First-principles data

Task: estimate the r2SCAN ΔSCF result for a Ta–vacancy defect pair (TaSn–VSn) in rutile tin dioxide (P4_2/mnm, #136) (charge -3, atom: O with 2 Sn at 1.92 to 1.95 Å, 2.2 Å from the defect) (remark: such values missed their lab check).
Answer: O 1s XPS chemical shift relative to the defect-free host -2.60 eV, initial-state component of the oxygen 1s XPS chemical shift, referenced to the defect-free host -2.66 eV and screening contribution to the O 1s binding-energy shift with respect to the pristine crystal 0.06 eV

Task: estimate the HSE06 ΔSCF on r2SCAN geometries result for an O atom (neighbours Zn at 1.95 Å (which has 4 O), In at 2.09 Å (6 O), In at 2.16 Å (6 O), In at 2.26 Å (6 O)) in amorphous In-Ga-Zn oxide (In:Ga:Zn = 2:1:2) (defect-free, quenched sample 2) (remark: not checked against measurements; a learned potential made the glass).
Answer: O 1s core-level shift (CLS) from the mean O binding energy in the pristine film -0.05 eV

Q: What does PBEsol ΔSCF on r2SCAN geometries give for Ir incorporated on the Zr sublattice (IrZr) in monoclinic zirconia (P2_1/c, #14) (charge -1, atom: O with 1 Ir at 2.02 Å and 2 Zr at 2.04 to 2.09 Å, 2.0 Å from the defect) (remark: such values missed their lab check)?
A: The O 1s core-level shift relative to the same site in the perfect crystal is 0.23 eV and the O 1s binding energy minus its site-averaged value in the defect-free lattice is 0.00 eV.

Q: What does HSE06 ΔSCF on r2SCAN geometries give for an aluminum–oxygen divacancy (VAl–VO) in rhombohedral perovskite lanthanum aluminate (charge -1, atom: O with 1 Al at 1.83 Å and 4 La at 2.39 to 2.76 Å, 2.0 Å from the defect) (remark: such values missed their lab check)?
A: The O 1s XPS chemical shift relative to the defect-free host is -1.02 eV.

Task: estimate the PBEsol ΔSCF on HSE06 geometries result for an O atom (bonded to 2 Al at 1.68 to 1.71 Å with an angle of 126°; 2.4 Å into the amorphous Al2O3 from the interface) in a stack of amorphous Al2O3/amorphous Si3N4 heterostructure (remark: atoms' shifts narrowly missed their lab check; one small model of the interface).
Answer: O 1s binding energy shift relative to the average inside the amorphous Al2O3 -1.54 eV, initial-state O 1s core-level shift with respect to the average line position inside the a-Al2O3 -1.37 eV and O 1s binding-energy shift due to final-state effects (reference: average line inside the amorphous Al2O3 film) -0.17 eV

Task: estimate the LAK ΔSCF on r2SCAN geometries result for an O atom (neighbours Zn at 1.96 Å (which has 4 O), In at 2.12 Å (5 O), In at 2.13 Å (5 O), In at 2.23 Å (5 O); 3.53 Å from the defect) at an O vacancy (charge +2; the missing O was bonded to 4 In; nearest metals In at 1.8 Å, In at 2.3 Å, In at 2.7 Å, In at 2.7 Å and In at 3.4 Å) in amorphous In-Zn oxide (In:Zn = 1:1) (remark: not checked against measurements; a learned potential made the glass; the structure isn't a minimum in HSE06; includes a lasting rearrangement of the glass; without the cell's charged background, about 0.2 eV higher per unit of positive charge).
Answer: O 1s core-level shift (CLS) from the mean O binding energy in the pristine film 0.40 eV

Q: What does PBEsol ΔSCF on r2SCAN geometries give for an O atom (bonded to 2 Al at 1.86 to 1.91 Å and 2 Mo at 2.10 to 2.37 Å; 1.7 Å into the amorphous Al2O3 from the electrode's outer plane) in a stack of amorphous Al2O3 between Mo(110) electrodes with 6.2 more O per nm² (remark: atoms' shifts narrowly missed their lab check; one small model of the interface; the stack has a lower, rebuilt form; the shift's zero is unsure by a few tenths of an eV)?
A: The ΔBE(O 1s) vs. the mean in amorphous Al2O3 at 3–5.5 Å from the metal is -1.02 eV, the O 1s binding energy shift due to initial-state effects, relative to the mean over O atoms in the amorphous Al2O3 lying 3 to 5.5 Å from the metal is 0.25 eV and the final-state part of the O 1s CLS (vs. a-Al2O3 mean, 3–5.5 Å from the metal) is -1.27 eV.

Task: estimate the r2SCAN ΔSCF on HSE06 geometries result for an O atom (bonded to 1 Hf at 2.00 Å and 3 La at 2.51 to 2.63 Å; 1.3 Å into the amorphous La2O3 from the interface) in a stack of amorphous La2O3/amorphous HfO2 heterostructure (remark: atoms' shifts narrowly missed their lab check; one small model of the interface).
Answer: O 1s binding energy shift relative to the average inside the amorphous La2O3 0.66 eV